We ran r²SCAN+rVV10 on Na₃Ti₂VTe₆ (No. 12) and found that its field gradient Vzz (Ti) is 2.43 ×10²¹ V/m², its field gradient's asymmetry (Ti) is 0.58, its quadrupole coupling size (Ti) is 14.5 MHz, its highest NQR line (Ti) is 3.00 MHz, its field gradient Vzz (V) is 3.03 ×10²¹ V/m² and its field gradient's asymmetry (V) is 0.16.

We ran r2SCAN meta-GGA on TiTa2Ir (Ama2) and found that its plasma frequency is 3.99 eV, its rms Fermi velocity is 4.02 ×10⁵ m/s, its resistivity times mean free path is 13.1 ×10⁻¹⁶ Ω m², its lowest plasma frequency is 3.75 eV, its highest plasma frequency is 4.17 eV and its resistivity times mean free path along best axis is 12.1 ×10⁻¹⁶ Ω m².